DFT results

magnesium scandium indium selenide (MgScInSe₃) (space group Cmcm) by r2SCAN+rVV10 -> Sc 3d PDOS per atom integrated over occupied states 1.6, In 5s PDOS per atom integrated over occupied states 1.9, In 5s-band center vs. VBM (occupied states) -3.15 eV, In 5p PDOS per atom integrated over occupied states 1.0, Se 4p PDOS per atom integrated over occupied states 4.9, Se 4p-band center vs. VBM (occupied states) -2.42 eV
potassium barium cobalt bromide (KBaCo₂Br₈) (space group P1̄) by HSE06 -> computed band gap 0.5 eV
MgNiPt2 (space group I4/mmm) by r2SCAN -> N(EF) with SOC 0.63 per eV per atom, cohesive energy including spin-orbit coupling 4.62 eV/atom
SnSbS₂Br (space group P2₁/m) by r2SCAN+rVV10 -> hull distance 77 meV/atom, atomization energy per atom 3.22 eV/atom, crystal density 4.23 g/cm^3, formation energy per atom including spin-orbit coupling -0.432 eV/atom
Co₄Ni₂Rh₃ intermetallic (space group C2/m) by r2SCAN -> Co 3d PDOS per atom integrated over occupied states 7.7, Co 3d-band center vs. EF (occupied states) -2.94 eV, Ni 3d PDOS per atom integrated over occupied states 8.8, Ni 3d-band center vs. EF (occupied states) -2.27 eV, Rh 4d PDOS per atom integrated over occupied states 8.3, Rh 4d-band center vs. EF (occupied states) -3.10 eV
ZnIn₆Ga intermetallic (space group Amm2) by r2SCAN -> unsigned quadrupole coupling constant (QCC) of Ga 10.9 MHz, Ga NQR frequency ν_NQR (highest line) 5.55 MHz
copper platinum chromium oxide (CuPtCrO₆) (space group P3̄1c) by r2SCAN -> net magnetic moment μ 0.1 μB/atom
Ni2IrTe6 (space group P-31m) by r2SCAN+rVV10 -> minimum Ni–Te interatomic distance 2.58 Å, minimum Ir–Te interatomic distance 2.64 Å
silver rhodium bromide (Ag₅RhBr₁₂) (space group C2/m) by r2SCAN+rVV10 -> (ρλ)_max (worst transport axis) 94.9 ×10⁻¹⁶ Ω m², current spin polarization -75 %
iron palladium telluride (FePd₉Te₂) (space group P4/mmm) by r2SCAN -> largest magnetic moment from the spin density integrated over an atomic sphere 3.59 μ_B
strontium lanthanum gallium sulfide (SrLaGaS₄) (space group P2₁/m) by r2SCAN+rVV10 shifted to the HSE06 gap -> refractive index n (λ → ∞) 2.34, ε∞ 5.48, refractive index at 589 nm 2.45, long-wavelength refractive-index anisotropy 0.056, birefringence at 589 nm 0.049, direct absorption onset at α = 1 μm⁻¹ 3.50 eV
rubidium promethium actinium selenide (Rb₃Pm₂AcSe₆) (space group C2/m) by r2SCAN+rVV10 -> conduction-band density-of-states effective mass 1.2 m0, Nc at 300 K 3.3e+19 per cm³, energy of the next conduction band above the lowest one 0.40 eV, valence-band hole effective mass 0.95 m0, valence band DOS mass 1.7 m0, effective density of states at the valence band edge at 300 K 5.4e+19 per cm³